Simulation summary

formula & symmetry & case & functional & remark & ΔE_f [eV] \\
\hline
Cu2MnGeSe4 & Pmn21, No. 31 & neutral F in an interstitial position, 32-atom cell, chemical potentials of the pure elements & HSE & doubtful: it includes the strain energy of another functional's geometry & -1.46 \\
SnSi3 & Pm & neutral Si vacancy (site 9 of 9), 24-atom cell, Si-rich & r²SCAN & - & 0.90 \\
ordered Mg0.25Cd0.125Zn0.625O & P3m1, No. 156 & neutral vacant Zn site (site 2 of 5), 64-atom cell, chemical potentials of the pure elements & r²SCAN & - & 6.19 \\
ordered Sn0.125Ge0.125Si0.75 & Amm2, No. 38 & neutral Ge-on-Si antisite (next to 2 Ge and 2 Si), 64-atom cell, chemical potentials of the pure elements & r2SCAN+SOC & doubtful: it includes the strain energy of another functional's geometry & -0.08 \\
SrY2Ag2Al7 & C2/m & neutral Sr interstitial, 36-atom cell, from the pure elements & SevenNet-l3i5 (machine-learned potential) & - & 4.04 \\
K2Cd2STe2 & C2/m, No. 12 & neutral interstitial Te, 28-atom cell, chemical potentials of the pure elements & DFT-LDA & doubtful: it includes the strain energy of another functional's geometry & 0.56 \\
HfNb2WN4 & P-6m2 & neutral W vacancy, 32-atom cell, from the pure elements & r²SCAN & - & -1.07 \\
Ti5Ru6Zn & Immm & neutral Zn-on-Ti antisite (site 1 of 3), 24-atom cell, from the pure elements & GGA-PBEsol & - & 1.62 \\
KLuW2O8 & C2/c & neutral O vacancy (site 2 of 4), 24-atom cell, from the pure elements & r²SCAN & - & 5.93 \\
intermetallic BaZn3Ga4 & P4/mmm, No. 123 & neutral vacant Ga site, 32-atom cell, chemical potentials of the pure elements & HSE & doubtful: it includes the strain energy of another functional's geometry & 0.99 \\
Ga6NPAs4 & Cm, No. 8 & neutral vacant Ga site (site 4 of 6), 36-atom cell, chemical potentials of the pure elements & GGA-PBEsol & - & 3.25 \\
Rb2PdI2Br4 & I4/mmm, No. 139 & neutral vacant Br site, 36-atom cell, chemical potentials of the pure elements & r²SCAN & - & 1.32 \\
AgAuCl4 (silver tetrachloroaurate) & - & neutral vacant Cl site (1-fold site) in a sheet, 36-atom cell, chemical potentials of the pure elements & HSE & doubtful: a label or description may not fit the structure that was computed & 1.30 \\
intermetallic NbWCo4 & P-3m1, No. 164 & neutral O in an interstitial position, 36-atom cell, chemical potentials of the pure elements & r²SCAN & - & -1.28 \\
Zr4NbN4 & I4/m & neutral Zr interstitial, 36-atom cell, from the pure elements & r²SCAN & - & 8.51 \\
zirconium tungsten molybdenum sulfide ZrWMo2S8 & P3m1, No. 156 & neutral vacant S site (site 4 of 8), 36-atom cell, chemical potentials of the pure elements & DFT-LDA & doubtful: it includes the strain energy of another functional's geometry & 3.62 \\